DFT results

With RPBE//rev-vdW-DF2, we obtain for loss of one N atom from adsorbed CH3N to the surface, forming CH3* and N*, on Al-terminated Al3Ta(110) (remark: not checked against measurements) a reaction energy relative to isolated adsorbed species, without coadsorbate interactions of 0.20 eV.

With rev-vdW-DF2, we obtain for surface decomposition of C2H4* to CH2CH* + H* on the Si termination of TiSi2(111) in the C54 phase (remark: not checked against measurements) a reaction energy relative to isolated adsorbed species, without coadsorbate interactions of 0.00 eV.

With RPBE//rev-vdW-DF2, we obtain for the decomposition step of surface-bound cyclic C(CHCH2)CH(O)CHCHCHCH to cyclic C(CHCH)CH(O)CHCHCHCH plus adsorbed H on Ru(10-15) (remark: not checked against measurements) a reaction energy relative to isolated adsorbed species, without coadsorbate interactions of 0.35 eV.

With r2SCAN+rVV10, we obtain for the reaction C6H4N3* + H2 → benzotriazole + H* at a full inhibitor layer of benzotriazole (bound by benzotriazole → C6H4N3* + ½ H2; 4.7 per nm²) on clean copper (111) surface (1.48 nm² supercell) (remark: this method missed its lab check on layers' densities and losses; other bonds change too) an overall reaction energy, separated reactants to separated products of 0.99 eV and a product desorption energy of 1.47 eV.

Calculations on the reaction O-H* + Hf(MeCp)2Me(OMe) → O-Hf(MeCp)2Me* + MeOH (Hf(MeCp)2Me(OMe) = methoxo(methyl)bis(methylcyclopentadienyl)hafnium) at a full inhibitor layer of acetylacetone (enol) (bound by Hacac + OH* → C5H7O2* + H2O; 3.3 per nm²) on a-HfO2 (6.7 OH/nm²) (1.19 nm² supercell) with HSE06-D3(BJ)//r2SCAN+rVV10 (remark: not checked against measurements; a spectator ligand has slipped on or left its metal; a surface atom is drawn up, over an unknown barrier; one patch of a glass that a learned potential made) yield a reaction energy from the separated reactants to the adsorbed products of 1.84 eV and an overall reaction energy, separated reactants to separated products of 2.74 eV.

Calculations on splitting of Al(CH2CHCH2)(CH3)2* into Al(CH3)2* + CH2CHCH2* on the mixed aluminum/iridium-terminated IrAl(110) surface with RPBE//rev-vdW-DF2 (remark: this method puts whole depositions too far uphill) yield a reaction energy relative to isolated adsorbed species, without coadsorbate interactions of -0.46 eV.

Calculations on the surface reaction CH3C(CH2)CH3_ads → CH3CCH3_ads + CH2_ads on tetragonal WSi2(112), Si termination with optB88-vdW//rev-vdW-DF2 (remark: not checked against measurements; the surface itself rearranges) yield a reaction energy relative to isolated adsorbed species, without coadsorbate interactions of 0.34 eV.

Calculations on splitting of Al(CH3)3* into co-products Al(CH3)2* and CH3* on the (111) face of nickel with optB88-vdW//rev-vdW-DF2 (remark: this method puts whole depositions too far uphill) yield a reaction energy relative to isolated adsorbed species, without coadsorbate interactions of -0.37 eV.

With optB88-vdW//rev-vdW-DF2, we obtain for the reaction cyclo[C(CHCH)CCHCHCH]* + O* → cyclo[C(CCH)CCHCHCH]* + OH* on Rh(211) (remark: not checked against measurements) a reaction energy relative to isolated adsorbed species, without coadsorbate interactions of -0.27 eV.

Calculations on the reaction CH3CH2CH2C* → CH3CH2CHC* + H* on W(110) with r2SCAN+rVV10//rev-vdW-DF2 (remark: not checked against measurements) yield a reaction energy relative to isolated adsorbed species, without coadsorbate interactions of -0.28 eV.

With r2SCAN+rVV10//rev-vdW-DF2, we obtain for Ni(CH3CH(CH3)NCHCNCH(CH3)CH3)* → Ni* + CH3CH(CH3)NCHCNCH(CH3)CH3* on the Si-terminated NiSi2(111) surface (remark: this method puts whole depositions too far uphill) a reaction energy relative to isolated adsorbed species, without coadsorbate interactions of -0.39 eV.

Calculations on the reaction OH* + aniline → NHPh* + H2O on Si0.5Ge0.5(100), with OH on each dimer's Si and H on its Ge, on alternate sides of the row (1.22 nm² cell) with ωB97M-V//r2SCAN+rVV10 (remark: not checked against measurements; one random arrangement of the alloy) yield a reaction energy from the separated reactants to the adsorbed products of -0.60 eV, an overall reaction energy, separated reactants to separated products of 0.03 eV and a product desorption energy of 0.63 eV.

Calculations on the reaction Ni(dmap)2* → Ni(dmap)* + dmap* on Al/Ni-terminated NiAl(110) (dmap: 1-dimethylamino-2-propoxide) with RPBE//rev-vdW-DF2 (remark: this method puts whole depositions too far uphill) yield a reaction energy relative to isolated adsorbed species, without coadsorbate interactions of -1.08 eV.

With optB88-vdW//r2SCAN+rVV10, we obtain for the reaction O-H* + Ru(EtCp)(dmpd) → O-Ru(EtCp)* + Hdmpd (Ru(EtCp)(dmpd) = (2,4-dimethylpentadienyl)(ethylcyclopentadienyl)ruthenium) on OH- and NH-terminated β-Si3N4(0001) (6.0 OH/nm², 6.0 NH/nm²) (1.50 nm² supercell) (remark: not checked against measurements; the slab has a lower form) a reaction energy from the separated reactants to the adsorbed products of -0.63 eV, an overall reaction energy, separated reactants to separated products of 0.96 eV and a product desorption energy of 1.59 eV.

Calculations on the reaction O-Sn(NMe2)3* + OH → O-Sn(NMe2)2(NMeCH2)* + H2O (hydrogen abstraction by a radical; following O-H* + Sn(NMe2)4 → O-Sn(NMe2)3* + HNMe2; the grafted Sn is bonded to one O of the surface) on α-cristobalite SiO2(101) with single silanols (one OH per surface Si) at 4.9 per nm² (1.63 nm² surface cell) with HSE06-D3(BJ)//r2SCAN+rVV10 (remark: not checked against measurements) yield a reaction energy ΔE, separated reactants → separated products of -1.23 eV, a reaction energy from separated reactants to separated products, best site found of -1.45 eV, a ΔE_rxn from the separated reactants to the adsorbed products, prior to desorption of -1.66 eV and an E_des of the gaseous product of 0.43 eV.

With rev-vdW-DF2, we obtain for the reaction CH3I* → CH3* + I* on Al-terminated γ-TiAl(110) (remark: not checked against measurements) a reaction energy relative to isolated adsorbed species, without coadsorbate interactions of -1.11 eV.

With HSE06-D3(BJ)//r2SCAN+rVV10, we obtain for the reaction [C6H6N]* + TiCl4 → Cl* + [C6H6N]TiCl3 at a full inhibitor layer of aniline (bound by aniline + OH* → C6H6N* + H2O; 2.7 per nm²) on a-TiO2 (4.1 OH/nm²) (1.46 nm² supercell) (remark: not checked against measurements; in the adsorbed product the ligand only bridges to the surface; one patch of a glass that a learned potential made) a reaction energy from the separated reactants to the adsorbed products of -1.31 eV.

With rev-vdW-DF2//r2SCAN+rVV10, we obtain for the reaction C3H9Si* + H2O → C3H10OSi + H* at a full inhibitor layer of (dimethylamino)trimethylsilane (bound by SiMe3(NMe2) + H* → SiC3H9* + C2H7N; 2.7 per nm²) on amorphous MoO3 slab with a surface OH density of 4.1 per nm², modeling the native oxide on molybdenum (1.46 nm² supercell) (remark: r2SCAN+rVV10 missed its lab check on layers' densities and losses; one patch of a glass that a learned potential made) a reaction energy from the separated reactants to the adsorbed products of -0.32 eV, an overall reaction energy, separated reactants to separated products of 0.35 eV and a product desorption energy of 0.67 eV.

With RPBE//rev-vdW-DF2, we obtain for the reaction chain-C6* → 2 CCC* on Al/Sc-terminated Al3Sc(111) (chain-C6: a chain of bare carbon atoms) (remark: not checked against measurements) a reaction energy relative to isolated adsorbed species, without coadsorbate interactions of -0.02 eV.

Calculations on the formation of TaNBr3* and HBr* from TaNBr4* and H* on the nitrogen-terminated (10-11) facet of ε-TaN with RPBE//rev-vdW-DF2 (remark: this method puts whole depositions too far uphill) yield a reaction energy relative to isolated adsorbed species, without coadsorbate interactions of 1.19 eV.

Calculations on the elementary step CH3CHCH2* → CH3CHCH* + H* at the Al/Co-terminated (110) surface of CoAl with r2SCAN+rVV10//rev-vdW-DF2 (remark: not checked against measurements; the slab's lower magnetic state isn't used) yield a reaction energy relative to isolated adsorbed species, without coadsorbate interactions of -0.25 eV.

With r2SCAN+rVV10//rev-vdW-DF2, we obtain for the elementary step SiF(ads) + H(ads) → HF(ads) + Si(ads) on Mo(111) (remark: not checked against measurements) a reaction energy relative to isolated adsorbed species, without coadsorbate interactions of 1.07 eV.

With RPBE//r2SCAN+rVV10, we obtain for the reaction Si2H6(g) + Cl* → SiH3* + SiH3Cl(g) (exchange with a surface group; the two bonds swap partners) at a surface Si atom on Cl-Si(111) surface (1.15 nm² supercell) (remark: not checked against measurements) an overall reaction energy ΔE (isolated reactants → isolated products) of -0.03 eV.

Calculations on the reaction Al-O + HF → Al-F + H-O of one molecule with one Al-O bond in amorphous HfAl2O5 (at one 1.74 Å bond picked as typical, with the attacked Al bonded to 4 O, and the leaving O to 3 Al at angles of 111° and 133° to the bond) with rev-vdW-DF2 on r2SCAN+rVV10 geometries (remark: the same calculation in r2SCAN+rVV10 missed its lab check on reaction energies; a learned potential made the glass; other bonds change too; the search is unsure in glasses with a metal; the molecule splits at another bond first; the attacked bond doesn't fully break) yield an energy of reaction from the separated gas molecule and glass, negative when energetically favored of -0.01 eV.

With r2SCAN+rVV10//rev-vdW-DF2, we obtain for the elementary step Mo(OH)Cl2* → Mo(OH)Cl* + Cl* on β-Mo2N(001) (Mo/N termination) (remark: this method puts whole depositions too far uphill) a reaction energy relative to isolated adsorbed species, without coadsorbate interactions of -0.15 eV.

With rev-vdW-DF2, we obtain for the surface reaction Ir(cyclo[CCHCHCHCH])(C2H4)2_ads → Ir(C2H4)2_ads + cyclo[CCHCHCHCH]_ads on Ir(211) (remark: this method puts whole depositions too far uphill) a reaction energy relative to isolated adsorbed species, without coadsorbate interactions of 0.03 eV.

Calculations on the reaction Rh(CH2CHCH2)* → Rh* + CH2CHCH2* on Si-terminated MnP-type RhSi(011) (axes b < a < c) with optB88-vdW//rev-vdW-DF2 (remark: this method puts whole depositions too far uphill) yield a reaction energy relative to isolated adsorbed species, without coadsorbate interactions of 0.70 eV.

Calculations on loss of one H atom from adsorbed CH2C(CH2)NH to the surface, forming CH2C(CH2)N* and H*, on Si-terminated CoSi2(111) with r2SCAN+rVV10//rev-vdW-DF2 (remark: not checked against measurements) yield a reaction energy relative to isolated adsorbed species, without coadsorbate interactions of 0.00 eV.

Calculations on the reaction Si-CH3 + H2S → Si-SH + CH4 of one molecule with one Si-CH3 bond in organosilicate glass (SiCOH) with CH3/Si = 2/3 (Si27C18O45H54 model) (lowest-lying among such bonds considered) with rev-vdW-DF2 on r2SCAN+rVV10 geometries (remark: the same calculation in r2SCAN+rVV10 missed its lab check on reaction energies; the glass is a bond-switching model) yield a final-state energy relative to the free reactant molecule and pristine glass (by-product in the gas phase, negative if exoergic) of -0.69 eV.

With optB88-vdW//r2SCAN+rVV10, we obtain for the reaction RuCp2 → C10H9Ru* + H* (by C-H scission, on the surface's metal atoms; RuCp2 = bis(cyclopentadienyl)ruthenium) at a full inhibitor layer of trimethoxy(propyl)silane (bound by Si(nPr)(OMe)3 → SiC5H13O2* + CH3O*; 1.7 per nm²), less one molecule per cell, on pristine TiN(100) (1.78 nm² supercell) (remark: not checked against measurements; other bonds change too) a reaction energy from the separated reactants to the adsorbed products of -0.16 eV.

With r2SCAN+rVV10, we obtain for the reaction Ti-O + H2O → Ti-OH + H-O of one molecule with one Ti-O bond in SrTiO3 glass (avg. over 3 typical bond sites) (remark: this method missed its lab check on reaction energies; a learned potential made the glass; the search is unsure in glasses with a metal; at some sites the attacked bond doesn't fully break) an energy of reaction from the separated gas molecule and glass, negative when energetically favored of -0.26 eV.

With RPBE//rev-vdW-DF2, we obtain for the carbon-depositing step CH3C* → CH3* + C* on the (0001) face of cobalt (remark: not checked against measurements) a reaction energy relative to isolated adsorbed species, without coadsorbate interactions of 1.07 eV.